Simulation summary

At the LC-ωPBE-D3(BJ)/SMD//B3LYP-D4 level, Si–N bond cleavage by aqueous OH⁻ in the silicon nitride cluster model Si(NH2)(OH)2-NHSiH3 (3 further explicit waters, etchant at 1 mol/L, associative path) (remark: this method missed its lab check) shows a Gibbs energy of the third reaction intermediate (adduct) minus the summed Gibbs energies of the individual reactants at 25 °C of -2.6 kJ mol⁻¹, a Gibbs free energy change from the separated reactants to the fourth intermediate (an adduct) at 25 °C of 43.0 kJ mol⁻¹ and a ΔG of the product complex vs. separated reactants (25 °C) of -24.1 kJ mol⁻¹.
At the r2SCAN (VASP) level, As substituting for Ge at an intrinsic stacking fault (ISF) on (111) in cubic Ge in Fd-3m (charge +1) shows a Q_Bader(As), site nearest the fault plane of -0.4 e, a distance from As on the site closest to the fault plane to its nearest Ge neighbor of 2.506 angstrom, an As off-site displacement (site nearest the fault plane) of 0.00 angstrom, an arsenic Bader net charge away from the fault (bulk-like site) of -0.4 e, a distance from As to its nearest Ge neighbor in the bulk-like region far from the fault of 2.506 angstrom and an As off-site displacement (far from the fault plane) of 0.00 angstrom.
At the PBEsol + Landauer transport level, Mo substituting for Si at the asymmetric 60° grain boundary (-9 3 4)/(-5 -1 20) in C11b MoSi2 (lowest arrangement found, 3.32 antisite atoms per nm²) (remark: the same calculation in r2SCAN missed its lab check on pure metals' clean boundaries; sensitive to the cell, as the crystal has few channels) shows a RA product of 22.6 fΩ m², a 1 − T̄ for electrons incident from the (-9 3 4) grain (T̄ = mean transmission probability) of 73.8 %, a 1 − T̄ for electrons incident from the (-5 -1 20) grain (T̄ = mean transmission probability) of 78.5 % and a Landauer–Büttiker conductance per unit area of 0.03377 ×10¹⁵ S/m².
At the r2SCAN+rVV10//rev-vdW-DF2 level, *CH2CHCHC → *CHCHCHC + *H over Ir(111) (remark: not checked against measurements) shows a reaction energy E_rxn, non-interacting separate adsorbates of -0.13 eV.
At the r2SCAN+rVV10 level, tetragonal (P42/nmc) Hf0.25Zr0.75O2 with uncompensated O vacancies on 3.12% of the O sites (stress-free, one quasi-random Zr24Hf8O62 cell) shows an effective coordination number of Hf of 6.5, a mean Hf bond length of 2.135 angstrom, an effective coordination number of Zr of 6.5, a mean Zr bond length of 2.157 angstrom, an effective coordination number of O of 3.3 and a mean O bond length of 2.151 angstrom.
At the r2SCAN+rVV10 level, the reaction O-H* + MoOCl4 → O-MoOCl3* + HCl on model native oxide of Cu: Cu2O(100), bridging OH coverage 5.6 per nm² (1.43 nm² cell) (remark: this method missed its lab check on barriers; a spin crossing wasn't calculated; an electron probably moves on adsorption) shows a reaction barrier from the adsorbed state of 0.61 eV.
At the RPBE//rev-vdW-DF2 level, CH2C(C)CH(ads) → CH2CC(ads) + CH(ads) on O-covered Ru(0001), initial O coverage 3.9 atoms nm⁻² (1.02 nm² cell) shows an activation energy from the adsorbed reactant of 0.67 eV, a reverse activation energy relative to the separately adsorbed products of 0.91 eV and a ΔE_a,app (covered − clean), with gas-phase reference states of 0.79 eV.
At the r2SCAN level, a Zn atom (bonded to 4 O at 1.94 to 2.00 Å) in InGaZnO4 (amorphous, quench rate = 270 K/ps) (defect-free, quenched sample 4) (remark: such values missed their lab check; a learned potential made the glass) shows a ⁶⁷Zn NMR quadrupolar coupling parameter C_Q of -12.2 MHz and an EFG asymmetry parameter η of 0.81.
According to r2SCAN+rVV10, an unsupported (001) nanosheet comprising 6 cationic layers of antipolar Pbca-Hf0.5Zr0.5O2 (indexed on a 10.0 × 5.2 × 5.1 Å cell, Hf and Zr in alternate planes, bare) (remark: not checked against measurements) has a layer-averaged cation Bader charge (cation layer 1 from the surface, mean of top and bottom) of 2.58 e, a layer-averaged cation Bader charge (cation layer 2 from the surface, mean of top and bottom) of 2.67 e and a layer-averaged cation Bader charge (cation layer 3 from the surface, mean of top and bottom) of 2.67 e.
According to r2SCAN on HSE06 geometries, Cl substituting for N in AlN (charge +1, spin 1/2, about Cs symmetry, nucleus: Al with 3 N at 1.85 to 1.87 Å, 1 Cl at 2.46 Å and 2 Al at 2.59 to 2.60 Å, with the most spin) has a ²⁷Al quadrupolar coupling constant of 10.4 MHz and a net spin within the atom's Voronoi cell of 0.308 electrons.
At the r2SCAN level, an In atom (bonded to 5 O; 3.92 Å from the defect) at an O vacancy (charge 0; the missing O was bonded to 2 In and 2 Ga; nearest metals Ga at 1.8 Å, In at 1.9 Å, Ga at 2.2 Å, In at 2.7 Å and Ga at 3.3 Å) in amorphous In-Ga-O with In:Ga = 3:1 (remark: not checked against measurements; a learned potential made the glass; it may ionize in a larger cell; with the core hole its sign may differ) shows an initial-state indium 1s core-electron binding energy minus its mean value in the film without defects of -0.12 eV and an initial-state contribution to the In 1s binding energy shift, referenced to the same atom with no defect present of -0.03 eV.
At the LAK on r2SCAN+rVV10 geometries level, tantalum-doped 2H-WSe2 (P63/mmc) at a doping level of 6.7×10²⁰ atoms/cm³ (4.17% W-site substitution) (bulk layered crystal, periodic array of neutral dopants, at the undoped r2SCAN+rVV10 lattice, no spin-orbit coupling) (remark: not checked against measurements) shows an E_VBM − E_F (pristine host, rigid bands, equal hole concentration) of 0.300 eV and an electronic density of states at E_F from the undoped band structure, held rigid with the same number of valence band holes of 5.2e+21 per eV per cm³.
According to optB88-vdW//rev-vdW-DF2, atomic Cl adsorbed on Ni/Si-terminated NiSi(111) precovered with 1.9 (Cp) per nm² (1.54 nm² cell) (remark: the same calculation in rev-vdW-DF2 missed its lab check on clean surfaces) has a ΔE_ads (negative for stable adsorption) of -3.96 eV.
At the r2SCAN+rVV10 level, one H2 molecule in amorphous HfO2 (at one cell's bottleneck, in a ring of 4 Hf and 4 O atoms, centred 1.61 Å from the nearest atom of the undisturbed glass, closest contact H to O 1.82 Å) (remark: a learned potential made the glass; for the intact gas, which may also react with the glass) shows a hop length of 2.6 angstrom, a largest net atomic displacement in the glass network on barrier crossing of 0.5 angstrom, an E_TS − E(shallower site) for that single hop at coarser settings of 0.06 eV and an energy barrier for that single jump from its lower-energy side at coarser settings of 1.05 eV.
According to r2SCAN + Boltzmann transport with a constant relaxation time, tetragonal Pt5SiSb in P4/mmm (r2SCAN structure) (remark: this method missed its lab check on Hall coefficients for a constant mean free path) has an ordinary Hall coefficient R_0 at 295 K in a weak field parallel to a (negative for electron-like carriers) of -2.53 ×10⁻¹⁰ m³/C, a R_H (ordinary, B → 0, B ∥ c, T = 295 K, negative if electron-like) of 2.41 ×10⁻¹⁰ m³/C and a directionally averaged low-field Hall coefficient R_0 at T = 295 K of -0.881 ×10⁻¹⁰ m³/C.
According to r2SCAN+SOC, orthorhombic Lu3BC3 in Cmcm (r2SCAN structure, axes a < b < c) has a specific Sharvin conductance, (001) plane of 0.121 ×10¹⁵ S/m², a specific Sharvin conductance, (100) plane of 0.128 ×10¹⁵ S/m², a specific Sharvin conductance, (010) plane of 0.131 ×10¹⁵ S/m², a specific Sharvin conductance, (110) plane of 0.137 ×10¹⁵ S/m², a specific Sharvin conductance, (101) plane of 0.131 ×10¹⁵ S/m² and a specific Sharvin conductance, (011) plane of 0.132 ×10¹⁵ S/m².
At the r2SCAN on r2SCAN+rVV10 geometries level, a Si atom (in C2H6FSi; bonded to F and 2 C, and to O of the surface) of reacted SiMe3F (split into C2H6FSi (on Al and O) and CH3 (on Al)) on clean (0001) face of Al2O3 in the alpha phase (coverage 0.73 per nm²) (remark: other products may be lower) shows a Q_Bader of Si (ground state) of 2.96 e, a Bader charge of Si with the core hole (hole charge included) of 2.37 e and a Bader electrons gained by the adsorbate upon core-hole creation (overestimates the charge transfer) of 0.28.
According to optB88-vdW//rev-vdW-DF2, SiCl3CH3 on Si-terminated HfSi(210) (b < c < a setting) (remark: the same calculation in rev-vdW-DF2 missed its lab check) has a ΔE_ads (negative for stable adsorption) of -0.80 eV and a formation energy referenced to gas-phase CH4, SiH4, HCl and H2 of -3.26 eV.
According to r2SCAN+rVV10, monoclinic (P21/c) Hf0.5Zr0.5O2 with Y on 12.5% of the cation sites and compensating vacancies on 3.12% of the O sites (clamped to the polar phase's (111) plane at +2% biaxial strain, in its own lowest orientation, one quasi-random Hf14Zr14Y4O62 cell) has an average Bader charge per Y atom of 2.24 e, an average Bader charge per Hf atom of 2.71 e, an average Bader charge per Zr atom of 2.67 e and an average Bader charge per O atom of -1.36 e.
According to r2SCAN, hexagonal SiC in P63mc (4H polytype, in uniaxial strain normal to (0001), lateral lattice held) has a length of the most stretched Si–C bond at 15% tensile strain of 2.238 angstrom, a length of the most stretched Si–C bond at 16.5% tensile strain of 2.294 angstrom and a length of the most stretched Si–C bond at 18% tensile strain of 2.355 angstrom.
According to r2SCAN-D4//ωB97X-D3(BJ), the dissociation of an isolated TaO(NH2)3 molecule into Ta(NH2)3 and O⁻ upon capture of a free electron (remark: not checked against measurements) has a 0 K thermochemical threshold energy of 7.16 eV.
At the r2SCAN+rVV10 level, a full inhibitor layer of pivalic acid (bound by tBuCOOH + OH* → C5H9O2* + H2O) on OH-terminated amorphous SiO2 (4.1 OH nm⁻²) (1.45 nm² cell, 2.8 molecules per nm²) (remark: one patch of a glass that a learned potential made; the slab has a lower form) shows a slab HOMO energy vs. vacuum of -6.45 eV and a LUMO energy of the slab relative to the vacuum level of -1.15 eV.
At the HSE06 on r2SCAN geometries level, InGaZnO4 (space group R3m) doped with 3.1×10²¹ cm⁻³ Si on 25% of the Zn sites (crystal with Ga and Zn in separate layers, periodic array of neutral dopants, at the undoped r2SCAN lattice, no spin-orbit coupling) (remark: not checked against measurements) shows a penetration of the Fermi level into the conduction band of the impurity-free host with as many electrons in a uniform positive background of 2.959 eV.
According to harmonic transition-state theory on RPBE//rev-vdW-DF2, loss of one H atom from adsorbed CHNH to the surface, forming CNH* and H*, on Si-terminated TiSi2 (C54) (111) (remark: the surface itself rearranges) has a log₁₀(k_−1/s⁻¹), reverse step, per site with θ = 1 for each reacting adsorbate, T = 300 °C of 8.6.